First-principles data

According to r2SCAN-D4//ωB97X-D3(BJ), the gas-phase dissociative ionization e⁻ + ZrF(NMe2) → ZrF⁺ + NMe2 + 2 e⁻ (remark: not checked against measurements; a ground state's spin is unsure) has a reaction threshold energy from thermochemistry at 0 K of 10.49 eV.

According to harmonic transition-state theory on r2SCAN+rVV10//rev-vdW-DF2, the surface step CHNH(ads) → CH(ads) + NH(ads) on CsCl-structured RuSi(110) with mixed Ru/Si termination (remark: the same calculation in rev-vdW-DF2 missed its lab check on barriers) has a log10 k_fwd (s⁻¹) at 200 °C of 1.2, a log10 k_fwd (s⁻¹) at 300 °C of 3.2, a log10 k_fwd (s⁻¹) at 400 °C of 4.6 and a log10(k_rev/s⁻¹) at 300 °C, per site at unit coverages of 1.0.

At the DFT-r2SCAN level, 1:4:1 amorphous In-Ga-Zn oxide (In:Ga:Zn atomic ratio) (remark: a learned potential made the glass) shows an average In-O bond length of 2.172 angstrom, an average Ga-O bond length of 1.898 angstrom, an average Zn-O bond length of 2.022 angstrom, a mean number of nearest neighbours around In of 5.42, a mean number of nearest neighbours around Ga of 4.43 and a mean number of nearest neighbours around Zn of 4.31.

According to r2SCAN+rVV10, polar orthorhombic (Pca21) HfO2 with Ce on 12.5% of the cation sites ((001)-oriented film at 0% biaxial strain, single Hf28Ce4O64 special quasirandom structure) has a calculated density of 10.006 g cm⁻³ and an effective polar optical phonon frequency of 294 cm^-1.

At the DFT-r2SCAN level, wurtzite GaN with La on 8.33% of the cation sites (stress-free, one quasi-random Ga44La4N48 cell, uniform polarization reversal through the layered hexagonal structure) (remark: not checked against measurements) shows a polarization switching barrier of 438.1 meV per formula unit, a reaction energy of polarization switching, E_final − E_initial, without dopant rearrangement of 1.2 meV per formula unit and a c-axis spontaneous polarization, half the polarization change on switching of 125.8 μC/cm2.

According to LAK on r2SCAN geometries, a Ga atom (neighbours O at 1.80, 1.84, 1.87 and 1.88 Å; nearest metal Ga at 3.13 Å; 4.11 Å from the defect) at an O vacancy (charge +1; the missing O was bonded to 3 Ga; nearest metals Ga at 1.6 Å, Ga at 2.8 Å, Ga at 2.9 Å, Ga at 3.2 Å and Ga at 3.3 Å) in amorphous Ga2O3 (remark: a learned potential made the glass; this form is never the stable one in HSE06) has a s-orbital spin population in the atom's PAW sphere of 0.007 electrons, an α minus β p-electron population in the atom's PAW sphere of 0.006 electrons and a local d spin magnetization in the PAW sphere of 0.001 electrons.

According to ωB97X-D3(BJ), the product complex of the gas-phase protolysis Ir(acac)3 + HCl → Ir(acac)2Cl + Hacac (singlet; Hacac: acetylacetone (enol), acac: acetylacetonate) has an interatomic distance R(Ir-O) for the bond cleaved during the reaction of 2.06 angstrom, an Ir-O MBO (bond broken on reaction) of 0.38, an interatomic distance R(H-Cl) for the bond cleaved during the reaction of 4.17 angstrom, a H-Cl MBO (bond broken on reaction) of 0.00, a r_Ir–Cl (bond formed during the reaction) of 2.33 angstrom and a Mayer bond order of the Ir–Cl bond formed in the reaction of 0.80.

According to r2SCAN ΔSCF on r2SCAN+rVV10 geometries, a Hf atom (in HfI3; bonded to 3 I, and to 3 O of the surface) of reacted HfI4 (split into HfI3 (on Al and O) and I (on Al)) on bare α-Al2O3 (0001) substrate (surface concentration Γ = 0.73 nm⁻²) (remark: not checked against measurements; other products may be lower; less sure, as electrons probably drifted into a level that the hole pulls down; less sure for a transition metal in a compound) has a ΔBE(Hf 4f7/2) vs. gas-phase HfI4 (reference Hf bonded to 4 I) of -0.50 eV and a final-state contribution to the Hf 4f7/2 core-level shift relative to Hf bonded to 4 I in gas-phase HfI4 of -0.56 eV.